DFT results

We ran r²SCAN on S on C's site in 4H-SiC [P63mc] (4H polytype, charge +1, Cs symmetry) and found that its average distance between the defect S and its 3 neighbouring Si atoms in a supercell of 96 lattice sites sampled at a single k-point is 2.179 angstrom and its net integrated spin magnetization is 1 Bohr magnetons.